Simulation summary

Al2 Ga1 Ni9 (space group P4/mmm) by r²SCAN -> Vzz(Ga) 0.30 ×10²¹ V/m², asymmetry parameter η of the Ga EFG tensor 0.00, Ga quadrupolar coupling magnitude 1.23 MHz, highest Ga NQR frequency 0.617 MHz, Vzz(Al) -0.04 ×10²¹ V/m², asymmetry parameter η of the Al EFG tensor 0.00
δ-Tm2S3 (space group P21/m) by r²SCAN -> shortest Tm–S distance 2.59 Å
Ag3 Ba1 Ge1 (space group I4mm) by r²SCAN -> volume 23.9 Å^3/atom
Mn1 Ta3 (space group P4/mmm) by r²SCAN -> imaginary part of the interband dielectric function at 3 eV 22, imaginary part of the interband dielectric function at 5 eV 13
Mn3 Si2 Te6 (space group P-31c) by r2SCAN+rVV10 -> conduction-band effective mass 0.75 m₀
Ir5 Sc1 Y4 (space group P4/mmm) by r²SCAN -> imaginary part of the interband dielectric function at 3 eV 7.3, imaginary part of the interband dielectric function at 5 eV 13
C4H3ClO4 (space group P21/c) by r2SCAN+rVV10 -> energy spacing of the two uppermost valence bands 0.00 eV
Ba3 Cl4 Li2 O7 V2 (space group C2/m) by r2SCAN shifted to the HSE06 gap -> refractive index n (λ → ∞) 1.84, electronic contribution to the dielectric constant 3.39, real part of the complex refractive index at 589 nm 1.88, birefringence Δn at long wavelengths 0.081, Δn(589 nm) 0.087, V-number 33
Ag5 In4 Sr2 (space group Fmmm) by r²SCAN -> imaginary part of the interband dielectric function at 3 eV 9.0, imaginary part of the interband dielectric function at 5 eV 3.0
Ag2 Mg1 Si1 Te4 (space group I-42m) by r2SCAN+rVV10 -> DOS effective mass md* of the conduction band 0.18 m₀, effective density of states for electrons at room temperature 1.8e+18 per cm³, energy difference between the first and second conduction bands 0.87 eV, mh* 0.61 m₀, mh* (DOS) 1.2 m₀, effective density of states in the valence band at room temperature 3.4e+19 per cm³
N2 Pu1 Te1 Zr1 (space group P21/m) by r²SCAN -> formation energy per atom -1.60 eV atom⁻¹
In7 Mg4 Zn1 (space group P-3m1) by r²SCAN -> average Bader volume of Mg 8.7 Å3, average Bader volume of Zn 18.3 Å3, average Bader volume of In 32.2 Å3